First-principles data

Q: What does r²SCAN + harmonic transition-state theory give for interstitial H diffusion in hafnium carbide (space group Fm3̄m) (no tunneling) (remark: not checked against measurements; most of the impurity would be trapped at vacancies, so a measured diffusivity would be lower)?
A: The log10 of the diffusion coefficient in m²/s at 100 °C is -15.1, the log10 of the diffusion coefficient in m²/s at 400 °C is -11.5, the log10 of the diffusion coefficient in m²/s at 800 °C is -9.7, the diffusion E_a (local Arrhenius slope, 400 °C) is 0.62 eV and the log₁₀ of the diffusivity prefactor in m²/s at 400 °C is -6.9.

Task: estimate the r²SCAN ΔSCF on r²SCAN+rVV10 geometries result for a C atom (bonded to 3 H and C; one of 2 alike) of intact adsorbed 3-hexyne on W(110) (clean surface) (coverage 0.88 per nm²) (remark: its lab check passed, but had no case like this).
Answer: BE(C 1s) relative to the Fermi edge with single-line experimental calibration 284.80 eV

Q: What does CCSD(T)//ωB97X-D3(BJ) give for the IrCl₃⁻ + NH₂ channel of dissociative attachment to IrCl₃(NH₂) in the gas phase (remark: not checked against measurements; a ground state's spin is unsure)?
A: The thermochemical threshold at 0 K is -0.80 eV.

Q: What does PBEsol + Landauer transport give for a junction of two C11b WSi₂(110) leads separated by 7 atomic planes of N-terminated NaCl-type TiN(111) (listed from the bottom up, matched at 3:7:3 surface cells, strained by up to 1%, each crystal's close-packed rows turned from the last one's by 19° then 19°) (remark: the same calculation in r2SCAN missed its lab check on sharp joins of pure metals; an idealized interface; sensitive to the cell, as the crystal has few channels)?
A: The specific resistance (resistance × area) is 10.4 fΩ m², the average electron reflection coefficient is 59.1 % and the area-normalised Landauer conductance, G/A is 0.05677 ×10¹⁵ S/m².

Task: estimate the rev-vdW-DF2 result for Hf(NEtMe)4 adsorbed on bare Cu(111) (coverage 0.67 per nm², intact).
Answer: shortest Hf-Cu bond length between adsorbate and surface 3.12 Å

Q: What does r2SCAN give for an O atom (bonded to 3 Ga; 3.09 Å from the defect) at an O vacancy holding one H (charge +1; as H on metal; the missing O was bonded to 1 In, 2 Ga and 1 Zn; nearest metals Ga at 1.8 Å, In at 2.0 Å, Ga at 2.5 Å, Zn at 2.6 Å and Ga at 3.7 Å) in amorphous phase of In-Ga-Zn-O with 1:2:1 cation stoichiometry (remark: such values missed their lab check; a learned potential made the glass)?
A: The ¹⁷O quadrupolar coupling constant C_Q is 5.40 MHz and the EFG asymmetry parameter η is 0.71.

Q: What does r²SCAN+rVV10 give for one NH3 molecule in amorphous porous organosilicate (SiCOH) with a 2:3 molar ratio of methyl groups to silicon (Si₂₇C₁₈O₄₅H₅₄ structural model) (at one cell's lowest site, centred 2.77 Å from the nearest atom of the undisturbed glass, closest contact H to O 2.31 Å, at rest) (remark: the glass is a bond-switching model)?
A: The total Bader charge of the molecule is 0.00 e, the longest intramolecular bond length is 1.020 Å, the maximum atomic displacement of the glass is 0.14 Å and the deformation energy of the glass is 0.02 eV.

Task: estimate the r2SCAN result for the (0001) intrinsic stacking fault with ...ABABCBCB... stacking in cadmium sulphide (space group P6₃mc) (under 3% tensile strain along the plane's normal, counting the work against that constant stress) (remark: not checked against measurements).
Answer: fault energy per unit area 4.8 mJ/m²

Task: estimate the r²SCAN+rVV10 result for the reaction Ti-O + H2 → Ti-H + H-O of one molecule with one Ti-O bond in amorphous TiO₂ network (at one 1.87 Å bond picked for a low transition state, with the attacked Ti bonded to 5 O, and the leaving O to 3 Ti at angles of 101° and 124° to the bond, in the product) (remark: a learned potential made the glass; other bonds change too; reducing the cations instead may be far more favourable; the attacked bond doesn't fully break).
Answer: r(Ti_attacked–O_leaving) 2.09 Å, distance from the molecule-derived attacking H to the attacked Ti site 1.93 Å, distance between the molecule's attacking and transferred hydrogen atoms 2.12 Å and internuclear distance r from the migrating H to the leaving-group O 1.00 Å

Q: What does RPBE//PBE0-D3(BJ) give for the gas-phase reaction OCHCHCO → CHCHO + CO (remark: not checked against measurements; a species has a lower, rearranged form)?
A: The ΔH_298K of reaction is 324.6 kJ mol⁻¹.

Task: estimate the scalar-relativistic r²SCAN result for an isolated neutral As–Hg atom pair (lowest electronic state found, the interaction energy over the bare nuclei's repulsion) (remark: not checked against measurements).
Answer: screening function at an interatomic distance of 1.4 Å 0.00132, screening function at an interatomic distance of 1.5 Å 0.000908, screening function at an interatomic distance of 1.6 Å 0.000619, screening function at an interatomic distance of 1.8 Å 0.000276, screening function at an interatomic distance of 2 Å 0.000115 and screening function at an interatomic distance of 2.2 Å 4.83e-05

Q: What does r²SCAN+rVV10 give for rutile TiO₂ with 2 Ti replaced by Nd and 1 oxygen vacancy in a supercell of 12 formula units (lowest arrangement found, stress-free, space group P1, the ideal rutile cell's axes a ≤ b) (remark: not checked against measurements; the rutile cell is partly reconstructed; the rutile cell can't hold a distortion that may lower it; an anion lies between two sites, so this means little; undoped rutile TiO2 comes out much too soft; includes local shifts around the defects)?
A: The mean polar displacement Δ_Ti along a is 0.076 Å, the average polar displacement of Ti along b is 0.081 Å and the average polar shift of Ti in the c direction is 0.019 Å.

Task: estimate the ωB97M-V//ωB97X-D3(BJ) result for the gas-phase electron-impact dissociative ionization SiFBr₃ + e⁻ → Br⁺ + SiFBr₂ + 2e⁻ (remark: not checked against measurements).
Answer: thermochemical threshold at 0 K 15.63 eV

Task: estimate the r²SCAN with HSE06 band edges result for substitutional O (O_{C}) in carbon (space group Fd3̄m) (remark: a charge may not be stable; an unsure finite-size correction; the host's gap may be too narrow).
Answer: E(1-/2-) - E_VBM 5.20 eV and E_CBM - E(1-/2-) 0.10 eV

Task: estimate the CCSD(T)//ωB97X-D3(BJ) result for the gas-phase dissociation AsMe2(SMe) → AsMe(SMe) + CH3 (remark: not checked against measurements).
Answer: ΔE_diss(0 K) 2.57 eV

Task: estimate the ωB97X-D3(BJ) result for the reactant complex of the gas-phase reaction Al(CH3CH(CH3)O)(CH3)2 + cyclo[OSiH2OSiH2OSiH2] → Al(OSiH2OSiH2OSiH2CH3)(CH3CH(CH3)O)(CH3) (singlet; second reactant: a molecular model of a siloxane ring of three Si; surface modeled: silica).
Answer: Si–C distance (bond formed in the reaction) 3.88 Å and Mayer bond index of the Si-C bond that the reaction creates 0.00